First-principles data

Compound; Symmetry; Functional; Result
Sc₂OS; P6₃/mmc; r2SCAN+rVV10; "lowest plasma energy Ep over electric-field directions 1.37 eV; ratio of the second-largest to the largest principal plasma energy 1; solar-weighted absorptance of a planar surface 38 %; T_vis (daylight, 10 nm thick film) 38 %; −ε′/ε″ (633 nm) 0.78; optical reflectivity at a wavelength of 633 nm 66 %"
Sn2WS2; P-6m2; vdW-DF-cx; volume per atom 21.7 Å³/atom
Sr2Pb; P63/mmc; hybrid DFT (HSE06); "volumetric mass density 5.65 g/cm3; energy relative to competing phases 40 meV atom⁻¹"
Ga₃Rh₅O₁₂; P1; DFT (r2SCAN); total magnetic moment per atom 0.00 Bohr magnetons per atom
ScAl₃O₆; R3c; a learned potential, on a structure that the potential relaxed and DFT didn't; "MLIP-relaxed volume (no DFT relaxation) 10.27 Å³/atom; MLIP formation energy (MLIP-relaxed structure, no DFT relaxation) -3.414 eV/atom; ΔE_MLIP vs. competing phases (MLIP-relaxed, not DFT-relaxed) 199 meV atom⁻¹"
K₂BiIrO₆; Fm3̄m; DFT (r2SCAN); bulk modulus B0 100 GPa
Sc₄N₃; R3̄m; DFT (r2SCAN); "maximum local moment m_max 0.11 μB; μ0M 0.00 T; absolute DOS spin polarization at EF 0.00 %; energy by which FM order is favored over the best competing order -30 meV per magnetic atom"
Sc₃Hf₆Ir₆PdPt₂Bi₃Sb₆; P3m1; DFT (r2SCAN); volume per atom 21.4 Å³/atom